Simulation summary

Hf impurity at the Sigma 11 (113) symmetric tilt boundary about [11̄0] in fcc Ir, 0.86 nm² per solute atom / r2SCAN meta-GGA (remark: this method missed its lab check) / impurity segregation energy from substitutional solution in bulk iridium, energetically most favourable site (negative if bound) -0.31 eV